DFT results

According to r2SCAN+rVV10, the band of the rock of CH3 bonded to Si (mixed with the antisymmetric Si-C stretch of CH3 bonded to Si; the 3rd highest in wavenumber of 3 such; 2 modes per cell) at the reacting site after the step SiMe3(NMe2) → SiMe3* + NMe2* on bare Si(100), with buckled dimers (p(2×2)) (1.2 nm² cell) (remark: the product may have lower forms) has an intensity-weighted average harmonic wavenumber of 696 cm^-1 and a ν̃_harm with H replaced by ²H of 541 cm^-1.